First-principles data

Formula; Symmetry; Case; Functional; Remark; Result
VSe2 (vanadium diselenide); -; I incorporated on the Se sublattice (I_Se) in a sheet, dopant: I, 7.14%; r²SCAN; -; "net spin moment of the cell 7.999 μB; largest spin moment on one atom 1.401 μB"
BrCl2IMn2; Cm; neutral native Mn interstitial (Mn_i), 24-atom host supercell; r²SCAN; doubtful: the moment doesn't fit the electron count, so bands are partly filled on this k-mesh; "net spin moment of the cell 4.171 μB; largest spin moment on one atom 4.497 μB"
Bi2Ge3O9; P63/m; W substituting for Bi, 1 in 4; WC; -; "net spin moment of the cell 3.001 μB; largest spin moment on one atom 1.967 μB"
MgC2 (magnesium acetylide); P42/mnm; Ti incorporated on the Mg sublattice (Ti_Mg), site fraction 1/16; mBEEF; -; "net spin moment of the cell 2 μB; largest spin moment on one atom 1.357 μB"
Ga7InSe5Te3; P3m1; Sn incorporated on the Ga sublattice (Sn_Ga) (site 3 of 7), site fraction 1/21; r2SCAN+D3(BJ); doubtful; "net spin moment of the cell 0.308 μB; largest spin moment on one atom 0.055 μB"
AlTiNbO6; Cc; Cd substituting for Al, 1 in 4; r²SCAN; -; "net spin moment of the cell 1 μB; largest spin moment on one atom 0.697 μB"
Mo3S2Te6W; Cm; neutral Te-site vacancy (V_Te) (site 5 of 6), 24-atom host supercell; HSE06; doubtful; "net spin moment of the cell 0.500 μB; largest spin moment on one atom 0.384 μB"
RbNaTeBr6; P312; neutral Rb interstitial, 27-atom cell; r²SCAN; -; "net spin moment of the cell 1 μB; largest spin moment on one atom 0.147 μB"
fergusonite gadolinium tantalate; C2/c; Na incorporated on the Gd sublattice (Na_Gd), site fraction 1/4; r²SCAN; -; "net spin moment of the cell 19 μB; largest spin moment on one atom 6.929 μB"
CaSn2O4; Imma; As substituting for Sn (2-fold site), 25% As; PBEsol+D3(BJ); -; "net spin moment of the cell 1 μB; largest spin moment on one atom 0.345 μB"
CdCu2S4Si; Pmn21; Gd incorporated on the Cd sublattice (Gd_Cd), site fraction 1/4; r²SCAN; -; "net spin moment of the cell 7.926 μB; largest spin moment on one atom 7.272 μB"
trirutile O6Ta2V; -; Te incorporated on the Ta sublattice (Te_Ta), dopant: Te, 25%; r²SCAN; not the ground state; "net spin moment of the cell 5 μB; largest spin moment on one atom 1.995 μB"
rhombohedral BTO; -; Cr incorporated on the Ti sublattice (Cr_Ti), dopant: Cr, 11.1%; r2SCAN+rVV10; -; "net spin moment of the cell 2 μB; largest spin moment on one atom 1.794 μB"
hexagonal LiO; P63/mmc; Cr substituting for Li (site 1 of 2), 1 in 36; PBEsol+SOC; -; "net spin moment of the cell 3.001 μB; largest spin moment on one atom 1.387 μB; largest orbital moment on one atom, in size 0.013 μB"
2H-tungsten diselenide; -; Ge incorporated on the W sublattice (Ge_W), site fraction 1/18; r2SCAN+rVV10; -; "net spin moment of the cell 2 μB; largest spin moment on one atom 0.214 μB"
MgSeO4; I-4; V substituting for Se, 1 in 8; r²SCAN; -; "net spin moment of the cell 1 μB; largest spin moment on one atom 0.247 μB"
HfGeO4; I41/a; Cu substituting for Ge, 1 in 4; r²SCAN; -; "net spin moment of the cell 1 μB; largest spin moment on one atom 0.423 μB"
SnS2 (tin(IV) sulfide); R-3m; Lu incorporated on the Sn sublattice (Lu_Sn) (site 1 of 2), site fraction 1/12; r²SCAN; -; "net spin moment of the cell 1 μB; largest spin moment on one atom 0.089 μB"
D019 InNi3; -; Zr incorporated on the In sublattice (Zr_In), site fraction 1/6; HSE12; doubtful; net spin moment of the cell 11.18 μB
Si2CN4; Pc; Ge substituting for N (3-fold site), 1 in 16; PBEsol+SOC; -; "net spin moment of the cell 1 μB; largest spin moment on one atom 0.347 μB; largest orbital moment on one atom, in size 0.006 μB"
MgS7SeZn7; P3m1; neutral Zn-site vacancy (V_Zn) (site 2 of 7), 48-atom host supercell; r2SCAN+rVV10; doubtful: the moment doesn't fit the electron count, so bands are partly filled on this k-mesh; "net spin moment of the cell 0.934 μB; largest spin moment on one atom 0.197 μB"
CaAg2SnS4; I-42m; N substituting for S, 1 in 16; LDA; doubtful: the moment doesn't fit the electron count, so bands are partly filled on this k-mesh; "net spin moment of the cell 0.851 μB; largest spin moment on one atom 0.357 μB"
NiO6OsTl2; Fm-3m; In incorporated on the Ni sublattice (In_Ni), site fraction 1/4; optB86b-vdW; "not the ground state; doubtful: the moment doesn't fit the electron count, so bands are partly filled on this k-mesh"; "net spin moment of the cell 6.228 μB; largest spin moment on one atom 1.564 μB"
SrTa2O6; Pnma; Ru substituting for Ta, 1 in 8; LDA; -; "net spin moment of the cell 3.001 μB; largest spin moment on one atom 1.812 μB"